{"compound": "bare, unpassivated (110) RuAl", "system": "surface Ru atom (bonded to 6 Al and 4 Ru, and to Si of the adsorbate; level with the adsorbate-free surface's top heavy atom) beside reacted SiCl4 (split into Cl2Si (on Ru) and 2 × Cl (on Al and Ru)), surface coverage 1.00 nm⁻²", "method": "r2SCAN+rVV10", "remark": "other products may be lower", "shortest bond length Ru-Al [Å]": 2.51, "longest bond length Ru-Al [Å]": 2.62, "shortest bond length Ru-Ru [Å]": 2.97, "longest bond length Ru-Ru [Å]": 3.01, "bond length Ru-Si (to the adsorbate) [Å]": 2.18}